Relaxed structures from a DFT study of the reaction Si3H8* → SiH3SiH2SiH2* + H* on Si-terminated Mo3Si(110) precovered with 14.8 F per nm²

They can include metastable forms and reference structures, such as a clean host or a free molecule. Learned potentials proposed many of the starting structures, and made any amorphous part.

A slab (F20Mo48Si24), relaxed in rev-vdW-DF2 with the first 32 atoms held:
92
Lattice="11.9807 0 0 -3.9936 11.2955 0 0 0 25" pbc="T T F"
Si 5.99 0 6
Si 9.984 1.412 6
Si 1.997 2.824 6
Si 5.99 4.236 6
Si -1.997 5.648 6
Si 1.997 7.06 6
Si 5.99 8.472 6
Si -1.997 9.884 6
Mo 0.499 0.706 6.865
Mo 3.494 0.706 6.865
Mo -0.499 3.53 6.865
Mo 8.486 3.53 6.865
Mo 4.493 6.354 6.865
Mo 7.488 6.354 6.865
Mo 0.499 9.178 6.865
Mo 3.494 9.178 6.865
Mo 7.987 0.706 7.729
Mo 5.99 2.118 7.729
Mo 3.994 3.53 7.729
Mo 1.997 4.942 7.729
Mo 0 6.354 7.729
Mo -1.997 7.766 7.729
Mo 7.987 9.178 7.729
Mo 5.99 10.589 7.729
Mo 1.498 2.118 8.594
Mo 10.483 2.118 8.594
Mo 6.489 4.942 8.594
Mo 9.485 4.942 8.594
Mo 2.496 7.766 8.594
Mo 5.491 7.766 8.594
Mo -1.498 10.589 8.594
Mo 1.498 10.589 8.594
Si 11.96 0.02 9.424
Si 3.994 1.413 9.423
Si 7.974 2.811 9.412
Si 0.004 4.247 9.439
Si 3.99 5.634 9.421
Si 7.989 7.049 9.436
Si -0.009 8.462 9.43
Si 4.011 9.88 9.442
Mo -1.465 6.419 10.346
Mo -2.528 9.132 10.262
Mo 9.424 0.67 10.382
Mo 6.516 0.761 10.389
Mo 5.435 3.467 10.389
Mo 2.519 3.59 10.383
Mo 1.481 6.294 10.376
Mo 6.527 9.249 10.38
Mo 5.98 6.353 11.045
Mo 2.015 9.162 11.037
Mo 2.02 0.678 11.081
Mo 9.994 3.546 11.085
Mo 7.914 4.911 11.149
Mo 0.026 2.145 11.156
Mo 3.978 7.736 11.211
Mo 0.02 10.534 11.187
Mo 4.288 1.993 11.964
Mo 7.681 2.226 11.964
Mo 0.309 4.976 12.037
Mo 3.642 5.02 11.985
Mo 8.547 7.713 11.992
Mo -0.435 7.814 12.044
Mo 4.299 10.524 12.017
Mo 7.679 10.724 11.951
Si 6.025 8.469 12.741
Si 9.738 5.568 12.773
Si -2.022 9.809 12.827
Si 10.473 1.673 13.17
Si 1.429 2.489 13.252
Si 6.756 4.605 13.368
Si 1.148 10.878 13.421
F 8.838 1.108 13.541
F 0.253 6.572 13.524
F 3.071 2.96 13.571
Si 3.332 7.349 13.636
F 5.105 4.538 13.694
F 2.811 10.83 13.719
F 5.292 9.61 13.807
F 11.058 0.228 13.899
F 5.01 1.224 13.889
F 7.029 3.005 13.914
F 0.898 3.957 13.918
F 2.798 5.764 13.902
F 7.048 7.886 13.919
F 9.913 5.362 14.361
F 2.182 8.197 14.352
F -1.972 10.106 14.418
F 1.325 1.562 14.55
F 10.533 2.606 14.472
F 7.197 5.364 14.696
F 4.495 7.317 14.752
F 0.635 10.242 14.783
